Simulation summary

1. magnesium manganese fluoride MgMnF6 (R-3, no. 148): r2SCAN meta-GGA energy to give off F2 4.29 eV per molecule, mass that the first step gives off as F2 9.8 %